DFT results

YMg5Rh (Cmcm) / r2SCAN meta-GGA / colour parameter L* 84 / a* value 2 / color parameter b* 1 / chroma C* 2